## Co on Si's site near the interface of pseudomorphic Si0.75Ge0.25 on Si(001), in Si0.75Ge0.25, 2.1 Å from interface 1, bonded to 4 Si atoms
r2SCAN results
remark: one site in one model; not converged with the cell's size
effective electron correlation energy, U_eff, of the defect in charge state 0: 0.35 eV

## bare rutile TiO2(110), top Ti atom (originally bonded to 5 O) carrying 3 Me2amd (the surface has 3 H on its O atoms; Me2amd = N,N'-dimethylacetamidinate), 1.15 nm² cell
r2SCAN+rVV10 results
remark: a state may be metastable; crowded by its periodic images; sensitive to the slab's thickness
Ti Bader charge: 2.28 e
Σq_Bader over the ligands: -1.58 e
outward shift of the Ti atom: 2.67 Å
smallest bond length linking the titanium atom to the surface: 1.82 Å
number of surface atoms still bonded to the Ti atom: 2

## H3PO4-assisted Si-O hydrolysis step in aqueous etching of SiO2 (modeled by the Si(OSiH3)2Cl-OSiH3 cluster), explicit solvation by 3 further H2O, 1 mol dm⁻³ etchant, by an associative mechanism
LC-ωPBE-D3(BJ)/SMD//B3LYP-D4 results
remark: this method missed its lab check; the change with temperature is unreliable; a structure keeps a stray imaginary mode
lg(k/s⁻¹) per bond from Eyring theory at 80 °C and c(etchant) = 1 mol/L: 1.4
lg(k/s⁻¹) per bond from Eyring theory at 160 °C and c(etchant) = 1 mol/L: 1.4

## SiHCl3* → SiHCl2* + Cl* on Ni-precovered Ni/Si-terminated NiSi(111) (7.8 Ni/nm²), supercell area of 1.16 nm²
RPBE//rev-vdW-DF2 results
remark: not checked against measurements; an adsorbed state may be short-lived; it may split as it lands
reaction energy for separately adsorbed reactants and products: -1.04 eV

## bare Cu2O(111), reaction TiCl4 → TiCl3* + Cl* (dissociative adsorption), 1.24 nm² cell
rev-vdW-DF2//r2SCAN+rVV10 results
remark: not checked against measurements
reaction energy from the separated reactants to the product, at the best site found: -3.01 eV

## reaction Ni(tmeda)Cl* → NiCl* + tmeda* on Ni(111), tmeda: tetramethylethylenediamine
optB88-vdW//rev-vdW-DF2 results
remark: the same calculation in rev-vdW-DF2 missed its lab check; only an estimate, as no saddle converged
activation energy from the adsorbed reactant: 1.30 eV

## P21/c monoclinic HfO2 in which Se occupies 1.56% of the anion sites, unstrained Hf32O63Se supercell
HSE06 on r2SCAN+rVV10 geometries results
remark: not checked against measurements
calculated band gap Eg (counting any defect levels): 4.36 eV

## aqueous oxidation of the Si-As bond of SiF3-AsH2 (a cluster model of arsenic-doped silicon) by H2O2, 1 M etchant, +3 explicit H2O, multi-step oxidation
ωB97M-V/SMD//B3LYP-D4 results
remark: this method missed its lab check
E_elec(RC) rel. to isolated reactants: -21.3 kJ/mol
electronic energy of TS1 (Si–O bond formation and H transfer) relative to the separated reactants: -12.6 kJ/mol
Eel(adduct intermediate) − Eel(separated reactants): -23.2 kJ/mol
SCF energy of TS2 relative to the separated reactants, As-O bond making, Si-As and O-O bond rupture with H transfer: 15.0 kJ/mol
electronic energy of the product complex relative to the isolated reactants: -448.0 kJ/mol

## clean Al(111), reaction Me* + H* → CH4 (ligand's removal by adsorbed hydrogen; following CH4 → Me* + H*), 1.10 nm² supercell
transition-state theory on rev-vdW-DF2//r2SCAN+rVV10 results
remark: not checked against measurements
lg(k/s⁻¹) at 100 °C: -0.2
lg(k/s⁻¹) at 200 °C: 2.6
lg(k/s⁻¹) at 300 °C: 4.4
lg(k/s⁻¹) at 400 °C: 5.7

## aqueous cleavage of the Si-O bond of SiF-O at a corner of the prism Si6O9, on the edge between its two triangles, whose other corners bear H (a cluster model of SiO2) by acid hydrolysis with H3O⁺, explicit solvation by 3 further H2O, 1 mol dm⁻³ etchant, by an associative mechanism
ωB97M-V/SMD//B3LYP-D4 results
remark: this method missed its lab check; a structure keeps a stray imaginary mode; probably too high, as the hydronium must stay beside the bond
Δ‡G at 25 °C (greatest increase from the reactants or any preceding local minimum): 101.9 kJ/mol
lg(k/s⁻¹) per bond from Eyring theory at 25 °C and c(etchant) = 1 mol/L: -5.1
log k2 (Eyring, per bond, k2 in M⁻¹ s⁻¹, 25 °C, infinite dilution): -5.1

## Pca2₁ Hf0.75Zr0.25O2 with 3.12% Sr on cation sites, compensated by vacancies on 1.56% of O sites, stress-free cell, one SQS of composition Hf23Zr8SrO63, uniform +P to -P reversal, polar ↔ spacer layers
r2SCAN results
remark: the same calculation in r2SCAN+rVV10 missed its lab check; another path to the same state is lower; real films switch at far lower fields
intrinsic coercive field from the maximum slope of the switching path, forward: 13.0 MV/cm
ideal coercive field from the steepest point of the switching energy profile, backward: 12.1 MV/cm

## Al3 Cu2 (space group P-3m1), isolated [10-10] nanowire with a diameter of 0.99 nm, made, longitudinal transport at 300 K, one 38-atom Al22Cu16 unit per period, from projections onto atom-centered spheres
r2SCAN results
remark: magnetic here, unlike the bulk, perhaps spuriously; another spin state competes
ballistic conductance projected onto the under-coordinated atoms, normalised to the total: 74.0 %

## O4 Si1 Zr1 (space group I41/amd), H at an interstitial site paired with H at an interstitial site, charge -1, spin 1/2, about C1 symmetry, nucleus: Zr with 8 O at 2.15 to 2.30 Å and 2 H at 2.29 to 2.46 Å, 3.63 Å from the atom with the most spin
PBEsol on HSE06 geometries results
remark: not checked against measurements; this charge is never the stable one
quadrupole interaction constant eQV_zz/h for zirconium-91: 25.6 MHz

## (101) face of α-cristobalite SiO2 carrying 4.9 NH2 per nm², etch step (*O)3Si(NH2) + HF(g) + H2O(g) → (*O)2SiF(NH2) + *OH + H2O(g) (HF breaking the Si-O back bond, with H2O as the proton's relay), cell area 1.63 nm²
transition-state theory on HSE06-D3(BJ)//r2SCAN+rVV10 with a CCSD(T) cluster correction results
remark: r2SCAN+rVV10 missed its lab check on barriers; a lower path may exist; the products lie above the transition state; the surface is metastable, as it has a lower form
log10 of the rate constant in s⁻¹ for reaction from the adsorbed state at 25 °C: -15.0
log10 of the rate constant in s⁻¹ for reaction from the adsorbed state at 250 °C: -3.6
log10 of the rate constant in s⁻¹ for reaction from the adsorbed state at 600 °C: 2.5

## a-HfO2 between two TaN(001) contacts (4.8 extra O/nm²), N atom (bonded to 5 Ta at 2.11 to 2.34 Å and 1 Hf at 2.51 Å; 3.0 Å from the defect's centre; 0.4 Å outside the electrode's outer plane) at H on O's site (1.9 Å into the amorphous HfO2 from the electrode's outer plane) in a stack
LAK ΔSCF on r2SCAN geometries results
remark: atoms' shifts narrowly missed their lab check; one small model of the interface; the stack has a lower, rebuilt form; includes a wider rearrangement of the stack; atoms move off their sites
N 1s chemical shift relative to the same atom in the absence of the defect: 0.61 eV

## Ge(110), with one H on each top Ge atom, recoil ejection of H from the surface, kick along the outward normal to the H atom, which has 1 H-Ge bond to the surface and is outermost, 1.36 nm² cell at 0 K, one trajectory after a recoil of 3.397 eV
r2SCAN molecular dynamics results
ΔPE at 2.21 fs: 0.88 eV
ΔPE at 4.99 fs: 2.06 eV
ΔPE at 8.91 fs: 2.69 eV
ΔPE at 14.12 fs: 2.95 eV